Calculated properties

When Li on the Cd site in ordered CdTe0.75Se0.25 (Pmm2, orthorhombic) (site 1b at 0 0.5 0.04, in the growth that favours it most) is calculated with r2SCAN+rVV10 with HSE06 band edges (remark: further charges may be stable), the formation energy with Fermi level at valence band top (charge 0) is 0.89 eV and the formation energy with Fermi level at valence band top (charge -1) is 0.99 eV.